Calculated properties

formula & system & functional & remark & result \\
\hline
NiSi(010) (clean surface, Pnma indexing, b = shortest axis) & surface Ni atom (bonded to H and 5 Si, and to Si of the adsorbate; 0.2 Å above the adsorbate-free surface's top heavy atom) beside reacted SiH4 (split into SiH3 (on Ni and Si) and H (on Si)), adsorbed at an areal density of 0.89/nm² & PBEsol ΔSCF on r²SCAN+rVV10 geometries & its lab check passed, but had no case like this; the thin slab distorts; the surface is metastable, as it has a lower form; its calibration, in a metal, may not carry over; other products may be lower & binding energy Eb of the nickel 2p3/2 level with respect to the Fermi energy after calibration to one experimental line 853.16 eV \\
clean (110) surface of NiAl & surface Ni atom (bonded to 6 Al and 3 Ni, and to C of the adsorbate; 0.1 Å below the adsorbate-free surface's top heavy atom) beside intact adsorbed HCHO, adsorbed at an areal density of 1.08/nm² & PBEsol ΔSCF on r²SCAN+rVV10 geometries & its lab check passed, but had no case like this & binding energy Eb of the nickel 2p3/2 level with respect to the Fermi energy after calibration to one experimental line 852.99 eV; ΔEB(Ni 2p3/2) relative to the substrate line 0.12 eV \\